Q: What does DFT-PBEsol give for ZnSnSb2 (zinc tin antimonide) (I-42d, no. 122) (biaxially strained by +3.6% in the (001) plane, cell otherwise fixed)?
A: The energy relative to the unstrained cell is 23.98 meV/atom and the mean in-plane stress, positive in tension is 3.185 GPa.

Q: What does rVV10 give for PdSiS3 (C2/m, no. 12) (-1.5% [010] uniaxial strain)?
A: The energy relative to the unstrained cell is 1.963 meV/atom and the uniaxial stress, positive in tension is -1.960 GPa.

Task: estimate the PET-OMat-S (machine-learned potential) result for Ru2CuPtO8 (Immm, no. 71) (-0.5% biaxial strain parallel to (100)).
Answer: energy relative to the unstrained cell 0.532 meV/atom and mean in-plane stress, positive in tension -1.601 GPa

Task: estimate the PET-OMAD-S (machine-learned potential) result for TiNbRu2 (P4/mmm, no. 123) (sheared by +2.4% between the [100] and [001] axes).
Answer: energy relative to the unstrained cell 2.080 meV/atom and shear stress 1.878 GPa

Q: What does optB88-vdW give for LiAuH2 (R-3m, no. 166) (+3% [0001] uniaxial strain, lateral dimensions fixed)?
A: The energy relative to the unstrained cell is 3.030 meV/atom and the uniaxial stress, positive in tension is 2.831 GPa.

Task: estimate the PET-MAD-S 1.6 (machine-learned potential) result for chalcopyrite cadmium silicon arsenide (+1% biaxial strain parallel to (100)).
Answer: energy relative to the unstrained cell 1.342 meV/atom and mean in-plane stress, positive in tension 0.886 GPa

Task: estimate the DFT-PBEsol result for MgCu2SiSeTe3 (Cm, no. 8) (+1.5% biaxial strain parallel to (001)).
Answer: energy relative to the unstrained cell 2.218 meV/atom and mean in-plane stress, positive in tension 0.914 GPa

Task: estimate the PET-OMAD-S (machine-learned potential) result for AgAl3As2Te2 (P-4m2, no. 115) (-1.6% biaxial strain parallel to (100)).
Answer: energy relative to the unstrained cell 4.316 meV/atom and mean in-plane stress, positive in tension -1.643 GPa

Task: estimate the SCAN result for SiC (silicon carbide) (P42/mnm, no. 136) (biaxially strained by +1.6% in the (001) plane, cell otherwise fixed).
Answer: energy relative to the unstrained cell 8.330 meV/atom and mean in-plane stress, positive in tension 7.895 GPa

Q: What does rVV10 give for CuC2NH2Br (P-1, no. 2) (+2.4% biaxial strain parallel to (010))?
A: The energy relative to the unstrained cell is 0.852 meV/atom and the mean in-plane stress, positive in tension is 0.400 GPa.

Task: estimate the DFT-r2SCAN result for Cu2GeS2Te (Imm2, no. 44) (+2% [010] uniaxial strain, lateral dimensions fixed).
Answer: energy relative to the unstrained cell 3.299 meV/atom and uniaxial stress, positive in tension 2.492 GPa

Q: What does Stillinger-Weber (force field) give for β-HgS (F-43m) (+2.4% shear strain between [110] and [001])?
A: The energy relative to the unstrained cell is 1.355 meV/atom and the shear stress is 0.711 GPa.

Task: estimate the MACE-MPA-0 (machine-learned potential) result for CuZn2GaTe4 (I-42m, no. 121) (-0.8% biaxial strain parallel to (100)).
Answer: energy relative to the unstrained cell 0.661 meV/atom and mean in-plane stress, positive in tension -0.459 GPa

Task: estimate the DFT-r2SCAN result for In4GaPAs4 (Imm2, no. 44) (-0.8% [010] uniaxial strain).
Answer: energy relative to the unstrained cell 0.472 meV/atom and uniaxial stress, positive in tension -0.710 GPa

Task: estimate the DFT (LDA) result for InGa3NP2As (Pmm2, no. 25) (biaxially strained by +3% in the (001) plane, cell otherwise fixed).
Answer: energy relative to the unstrained cell 21.01 meV/atom and mean in-plane stress, positive in tension 5.511 GPa

Q: What does SevenNet-0 (machine-learned potential) give for NbAsS (Immm, no. 71) (-3% [001] uniaxial strain)?
A: The energy relative to the unstrained cell is 4.602 meV/atom and the uniaxial stress, positive in tension is -2.864 GPa.

Task: estimate the DFT-r2SCAN result for TlCdRhCl6 (P312) (+0.5% biaxial strain in the (10-10) plane).
Answer: energy relative to the unstrained cell 0.131 meV/atom and mean in-plane stress, positive in tension 0.147 GPa

Q: What does DFT-PBEsol give for VNi6Bi (P4/mmm, no. 123) (biaxially strained by -3% in the (001) plane, cell otherwise fixed)?
A: The energy relative to the unstrained cell is 31.73 meV/atom and the mean in-plane stress, positive in tension is -15.28 GPa.

Task: estimate the DFT-PBEsol result for YScIn2N4 (R3m, no. 160) (-2% [0001] uniaxial strain).
Answer: energy relative to the unstrained cell 4.806 meV/atom and uniaxial stress, positive in tension -5.965 GPa

Task: estimate the SevenNet-l3i5 (machine-learned potential) result for Mg2HfO4 (C2/m) (-2.25% biaxial strain in the (100) plane).
Answer: energy relative to the unstrained cell 10.04 meV/atom and mean in-plane stress, positive in tension -5.499 GPa

Q: What does MS-B86bl give for MgZn2O3 (I4/mmm, no. 139) (biaxially strained by +1.6% in the (001) plane, cell otherwise fixed)?
A: The energy relative to the unstrained cell is 6.241 meV/atom and the mean in-plane stress, positive in tension is 5.319 GPa.

Task: estimate the OFR2 result for ScInAlN3 (P3m1, no. 156) (+1% biaxial strain parallel to (0001)).
Answer: energy relative to the unstrained cell 2.978 meV/atom and mean in-plane stress, positive in tension 4.776 GPa

Task: estimate the DFT-PBEsol result for stannite Cu2CdSnTe4 (+0.75% [100] uniaxial strain).
Answer: energy relative to the unstrained cell 0.154 meV/atom and uniaxial stress, positive in tension 0.237 GPa

Q: What does MACE-MPA-0 (machine-learned potential) give for Ca2AuGa3 (Cm, no. 8) (-2.4% [001] uniaxial strain)?
A: The energy relative to the unstrained cell is 2.496 meV/atom and the uniaxial stress, positive in tension is -1.544 GPa.